First-principles data

Compound, Symmetry, System, Functional, Remark, Result
Pd3La2MgAs4, "C222, no. 21", -, r2SCAN meta-GGA, -, length of lattice vector a 6.216 angstrom; b 6.225 angstrom; unit cell dimension c 10.51 angstrom
PtRh2V (100), "Ama2, no. 40", film thickness 6.5 Å, r2SCAN meta-GGA, -, DOS within ~0.2 eV of EF 1.280 states/eV per atom
Ag2AuMg3, -, "(101)-oriented slab, t_film ≈ 9 Å, surface ∥ parent {310}_cubic, outermost Ag → Cu", HSE06 hybrid DFT, -, calculated energy band gap 0.00 eV
YB2C2 (101), "I4/mcm, no. 140", film thickness 6.4 Å, r2SCAN meta-GGA, -, average nearest-neighbor distance 1.694 angstrom; vertical distance between the film's topmost and bottommost nuclei 4.954 angstrom; separation of the closest pair of atoms 1.413 angstrom
Fe8TaZrHf2, "P3m1, no. 156", -, r2SCAN meta-GGA, -, DOS within ~0.4 eV of EF 0.595 states/eV per atom; electron spin polarization in an energy window around EF 8.94 %; maximum local spin moment 2.596 μ_B
TaCo2, Fd-3m, "Li substituting for Ta, 1 in 8", PET-OMat-S (machine-learned potential), -, energy of substitution 0.95 eV
GaPt8, "I4/mmm, no. 139", "Ir_Pt center (next to 2 Ga and 10 Pt), 1 of 24 replaced", DFT (PBEsol), doubtful, energy of substitution 0.50 eV
Cd2STe, R3m, "(11-20) surface, 8.7 Å film", DFT (PBEsol), -, surface energy per unit area 0.25 J m-2
B2 TiRu, Pm-3m, "Rh substituting for Ru, 1 in 16", r2SCAN+SOC, -, DOS within ~0.4 eV of EF 0.328 states/eV per atom
CuRu4Ta3, "Pmmm, no. 47", "neutral V_Ru center (next to 2 Cu, 6 Ru and 6 Ta), vs. pure elements, 32 atoms/cell", BEEF-vdW, doubtful: it includes the strain energy of another functional's geometry, energy of formation 2.08 eV
Hf3In4, P4/mbm, "Y substituting for Hf (10-fold site), 1 in 12", TM, -, DOS within ~0.4 eV of EF 0.657 states/eV per atom
ScCsS2, "P6_3/mmc, no. 194", -, HISS, -, calculated direct band gap 4.073 eV
ZnMnAsO, P4/nmm, "neutral As-on-Mn antisite, 32-atom cell", PBEsol+DMFT, -, maximum PM-phase persistent d-shell moment 4.670 μ_B; maximum instantaneous local moment of a d shell 4.703 μ_B
Nb3WS8, R-3m, -, GFN1-xTB (tight binding), -, calculated energy band gap 0.00 eV
Pd3Se2, "R32, no. 155", -, HSE06 hybrid DFT, doubtful: it includes the strain energy of another functional's geometry, formation energy -0.40 eV atom⁻¹
MoB (molybdenum monoboride), -, "(100)-oriented slab, thickness ≈ 8 Å", DFT (PBEsol), -, DOS within ~0.2 eV of EF 0.633 states/eV per atom